Simulation summary

With DFT-PBEsol, we obtain for a 2D sheet of Ge2SSe an electron affinity of 3.38 eV.
Calculations on a 2D sheet of molybdenum diselenide (+0.75% biaxial strain in its plane) with DFT (r2SCAN) yield an electron affinity of 4.16 eV.
With WC, we obtain for a 2D sheet of MoSSe (remark: doubtful) an electron affinity of 4.33 eV.
With DFT-PBE, we obtain for a sheet of WTeSe (on the lattice of WTeS) an electron affinity of 3.42 eV.
With DFT-PBE, we obtain for a 2D sheet of MoWTe4 (-0.8% biaxial strain in its plane) an electron affinity of 3.61 eV.
With PBE+D3, we obtain for a sheet of GeSe (+0.5% biaxial strain in its plane) (remark: doubtful) an electron affinity of 2.93 eV.
With MS2, we obtain for a 2D sheet of MoWS2Te2 (remark: doubtful) an electron affinity of 5.01 eV.
With rev-vdW-DF2, we obtain for a 2D sheet of PbGeO2 an electron affinity of 2.48 eV.
With DFT-PBEsol, we obtain for a 2D sheet of WSSe (remark: doubtful) an electron affinity of 3.29 eV.
With DFT-PBE, we obtain for a 2D sheet of V2Se3Te (remark: doubtful) an electron affinity of 4.97 eV.
With MS2, we obtain for a 2D sheet of cadmium iodide (-0.8% biaxial strain in its plane) an electron affinity of 3.67 eV.
Calculations on a 2D sheet of Ga2ScLi3S6 with r2SCAN+rVV10 yield an electron affinity of 4.42 eV.
With PBE0@PBE, we obtain for a 2D sheet of PtSnS2Se2 (+1% uniaxial strain in its plane, at right angles to a shortest lattice vector) (remark: doubtful) an electron affinity of 4.04 eV.
With hybrid DFT (HSE06), we obtain for a 2D sheet of indium(I) iodide (-0.5% uniaxial strain in its plane, at right angles to a shortest lattice vector) an electron affinity of 2.50 eV.
With DFT-PBE, we obtain for a 2D sheet of GeBiSbTe4 (+0.5% biaxial strain in its plane) (remark: doubtful) an electron affinity of 4.97 eV.
Calculations on a 2D sheet of GaBCO (on the lattice of AlBCO) with hybrid DFT (HSE06) (remark: doubtful) yield an electron affinity of 4.18 eV.